Computed values

rVV10 run on NbSn2S6 (space group R-3) finished: volume = 23 Å³ per atom
r2SCAN run on barium strontium iron oxide (Ba₂SrFeO₆) (space group I4/m) finished: volume = 15 Å³ per atom
rVV10 run on XeF₃ (space group P2₁/c) finished: volume = 18 Å³ per atom
SevenNet-0 (machine-learned potential) run on La₃Zn₂Ga₄ intermetallic (space group C2/m) finished: volume = 24 Å³ per atom